Calculated properties

formula; space group; system; theory; remark; result
monoclinic ZnAl₂SnN₄; No. 6; Pm ordered phase, 62% dissimilar pairs; r²SCAN; -; calculated band gap 0.66 eV
orthorhombic LiAgF₂; No. 51; -; SevenNet-0 (machine-learned potential); doubtful: it relaxed to a cell whose proportions differ from the given one's by over 8%; volume 13.6 Å³/atom
trigonal KLiAgF₆; No. 163; -; PBEsol; -; volume 15.4 Å³/atom
body-centered cubic V; -; +0.75% axial strain in the [111] direction; r²SCAN; -; "density of states within about 0.2 eV of the Fermi level 1.698 states/eV per atom; mean Fermi velocity 4.097 10⁵ m/s; energy relative to the unstrained cell 0.136 meV/atom; uniaxial stress, positive in tension 0.411 GPa"